Simulation summary

We ran r²SCAN on Cd4Se2STe (Pmm2) (+3% uniaxial strain along [100]) and found that its mean electron mass is 0.10 m_e.
When ordered Cd<sub>0.5</sub>Zn<sub>0.5</sub>S (P3m1) is calculated with GGA-PBEsol, the mean electron mass is 0.14 m_e.